First-principles data

ZrTaN in P4/nmm was studied in r2SCAN meta-GGA, where its highest zone-centre vibrational wavenumber excluding the longitudinal-optical (LO) shift equals 551 cm⁻¹, its wavenumber of the softest optical phonon equals 128 cm⁻¹ and its phonon ω_rms equals 304 cm⁻¹.
Ba3MoO6 in R-3 was studied in r2SCAN meta-GGA, where its highest zone-centre vibrational wavenumber excluding the longitudinal-optical (LO) shift equals 732 cm⁻¹, its position of the strongest Raman peak between 120 and 400 cm⁻¹ equals 196 cm⁻¹, its dS/dΩ of the strongest Raman line within 120–400 cm⁻¹ equals 147.7 10⁻⁹ per cm and steradian, its peak area of the strongest Raman mode in the 120–400 cm⁻¹ region normalized to the area of the entire spectrum equals 14 % and its total Raman dS/dΩ (non-LO modes, 120–400 cm⁻¹) equals 302.3 10⁻⁹ per cm and steradian.
Ca5CuO6 in C2/m was studied in r2SCAN+U, where its highest zone-centre vibrational wavenumber excluding the longitudinal-optical (LO) shift equals 500 cm⁻¹, its fraction of the total IR intensity in the strongest line equals 25 %, its IR intensity of the strongest mode equals 2034 km/mol per formula unit and its ΣI_IR/V (all modes) equals 52.39 km/mol per Å³.
Within r2SCAN meta-GGA, Ba(BF4)F in Pmn2_1 is found to have a highest zone-centre vibrational wavenumber excluding the longitudinal-optical (LO) shift of 1168 cm⁻¹, a position of the strongest Raman peak between 120 and 400 cm⁻¹ of 195 cm⁻¹, a dS/dΩ of the strongest Raman line within 120–400 cm⁻¹ of 7.2 10⁻⁹ per cm and steradian, a peak area of the strongest Raman mode in the 120–400 cm⁻¹ region normalized to the area of the entire spectrum of 14 % and a total Raman dS/dΩ (non-LO modes, 120–400 cm⁻¹) of 26.6 10⁻⁹ per cm and steradian.
Within r2SCAN meta-GGA, Mg4Sb2O9 in P-3c1 is found to have a highest zone-centre vibrational wavenumber excluding the longitudinal-optical (LO) shift of 737 cm⁻¹, a dS/dΩ of the strongest Raman line within 120–400 cm⁻¹ of 21.9 10⁻⁹ per cm and steradian, a peak area of the strongest Raman mode in the 120–400 cm⁻¹ region normalized to the area of the entire spectrum of 5 % and a total Raman dS/dΩ (non-LO modes, 120–400 cm⁻¹) of 59.1 10⁻⁹ per cm and steradian.
Cu3VO6 in Cmc21 was studied in r2SCAN+U, where its highest zone-centre vibrational wavenumber excluding the longitudinal-optical (LO) shift equals 961 cm⁻¹, its fraction of the total IR intensity in the strongest line equals 28 %, its IR intensity of the strongest mode equals 1903 km/mol per formula unit, its ΣI_IR/V (all modes) equals 54.59 km/mol per Å³ and its wavenumber of the most intense infrared absorption band equals 659 cm⁻¹.
Ni2ZnSi2 in P-3m1 was studied in r2SCAN meta-GGA, where its highest zone-centre vibrational wavenumber excluding the longitudinal-optical (LO) shift equals 430 cm⁻¹.
Within r2SCAN meta-GGA, MnVO4 in Imma is found to have a highest zone-centre vibrational wavenumber excluding the longitudinal-optical (LO) shift of 860 cm⁻¹.
Within r2SCAN+rVV10, SrGeN in R-3m is found to have a highest zone-centre vibrational wavenumber excluding the longitudinal-optical (LO) shift of 723 cm⁻¹.
Within r2SCAN meta-GGA, RbSm3F10 in Fm-3m is found to have a highest zone-centre vibrational wavenumber excluding the longitudinal-optical (LO) shift of 491 cm⁻¹, a position of the strongest Raman peak between 120 and 400 cm⁻¹ of 337 cm⁻¹, a dS/dΩ of the strongest Raman line within 120–400 cm⁻¹ of 13.9 10⁻⁹ per cm and steradian, a peak area of the strongest Raman mode in the 120–400 cm⁻¹ region normalized to the area of the entire spectrum of 33 % and a total Raman dS/dΩ (non-LO modes, 120–400 cm⁻¹) of 37.5 10⁻⁹ per cm and steradian.
BaPd2As2 in P4/mmm was studied in r2SCAN meta-GGA, where its highest zone-centre vibrational wavenumber excluding the longitudinal-optical (LO) shift equals 216 cm⁻¹, its wavenumber of the softest optical phonon equals 74 cm⁻¹ and its vibrational frequency of barium moving in phase with its own copies equals 73.5 cm⁻¹.
Within r2SCAN+rVV10, Ge(OH)Br in P-1 is found to have a highest zone-centre vibrational wavenumber excluding the longitudinal-optical (LO) shift of 3484 cm⁻¹, a position of the strongest Raman peak between 120 and 400 cm⁻¹ of 177 cm⁻¹, a dS/dΩ of the strongest Raman line within 120–400 cm⁻¹ of 1192.3 10⁻⁹ per cm and steradian, a peak area of the strongest Raman mode in the 120–400 cm⁻¹ region normalized to the area of the entire spectrum of 35 % and a total Raman dS/dΩ (non-LO modes, 120–400 cm⁻¹) of 1575.3 10⁻⁹ per cm and steradian.
Within r2SCAN+U, BaSrCu4V4O16 in I-42d is found to have a highest zone-centre vibrational wavenumber excluding the longitudinal-optical (LO) shift of 928 cm⁻¹, a fraction of the total IR intensity in the strongest line of 25 %, an IR intensity of the strongest mode of 5378 km/mol per formula unit, a ΣI_IR/V (all modes) of 65.40 km/mol per Å³ and a wavenumber of the most intense infrared absorption band of 778 cm⁻¹.
Mg6TiO8 in Fm-3m was studied in r2SCAN+rVV10, where its highest zone-centre vibrational wavenumber excluding the longitudinal-optical (LO) shift equals 672 cm⁻¹, its dS/dΩ of the strongest Raman line within 700–1400 cm⁻¹ equals 0.0 10⁻⁹ per cm and steradian and its total Raman dS/dΩ (non-LO modes, 700–1400 cm⁻¹) equals 0.0 10⁻⁹ per cm and steradian.
yttrium cyanamide in R-3c was studied in r2SCAN meta-GGA, where its highest zone-centre vibrational wavenumber excluding the longitudinal-optical (LO) shift equals 2257 cm⁻¹, its position of the strongest Raman peak between 700 and 1400 cm⁻¹ equals 1366 cm⁻¹, its dS/dΩ of the strongest Raman line within 700–1400 cm⁻¹ equals 111.0 10⁻⁹ per cm and steradian, its peak area of the strongest Raman mode in the 700–1400 cm⁻¹ region normalized to the area of the entire spectrum equals 11 % and its total Raman dS/dΩ (non-LO modes, 700–1400 cm⁻¹) equals 135.5 10⁻⁹ per cm and steradian.
Within r2SCAN meta-GGA, Ba2Fe2OS2F2 in I4/mmm is found to have a highest zone-centre vibrational wavenumber excluding the longitudinal-optical (LO) shift of 402 cm⁻¹, a fraction of the total IR intensity in the strongest line of 29 %, an IR intensity of the strongest mode of 1226 km/mol per formula unit, a ΣI_IR/V (all modes) of 25.95 km/mol per Å³ and a wavenumber of the most intense infrared absorption band of 402 cm⁻¹.